Simulation summary

Formula, Method, Remark, Energy of reaction with all species adsorbed separately [eV]
reaction CuI* + Zn* → ZnI* + Cu* on Cu(111), RPBE//rev-vdW-DF2, this method puts whole depositions too far uphill, -0.23